- Au3Cd (Pm-3m): WC (remark: doubtful) ⟨v_F⟩ 10.98 10⁵ m/s
- AgInCl3Br (P1): PBEsol (remark: doubtful) hole effective mass (harmonic mean over directions) 1.635 m_0
- ordered In0.4Ga0.2Al0.4N (R3m): r²SCAN+D3(BJ)-ATM effective mass of electrons 0.16 m_0
- Bi4P2S3 (P-3m1), at the lattice parameters of Bi4As2S3: rVV10 theoretical band gap 0.5 eV
- ordered In0.2Al0.8As0.8Sb0.2 (R3m): r2SCAN minimum optical phonon frequency ω_min at the Γ point (imaginary modes negative) 40.88 1/cm, lattice thermal conductivity (κ_xx + κ_yy + κ_zz)/3 at 300 K 26.46 W/m·K, basal-plane (⊥ c) lattice thermal conductivity at T = 300 K 32.92 W/m·K, isotopically pure lattice thermal conductivity κ_pure at 300 K, averaged over x, y and z 26.65 W/m·K
- Au3H3La3P2Sb (R3): HSE06 highest Gamma-point phonon wavenumber of the calculated cell 1244 1/cm
- L12 Fe3Pt (Pm-3m), +3% biaxial strain in the (111) plane: HSE06 (remark: doubtful: the cells may be in different spin or electronic states, so their differences needn't come from the stated change) minimum optical phonon frequency ω_min at the Γ point (imaginary modes negative) 154.5 1/cm
- TaW4 (R-3m), +2% biaxial strain in the (11-20) plane, other dimensions held: HSE06 theoretical band gap 0.0 eV